Simulation summary

With r²SCAN+SOC, we obtain for Ag1 Ca2 In8 (space group No. 123) an electronic density of states near the Fermi level (within about 0.4 eV) of 0.413 states/eV per atom.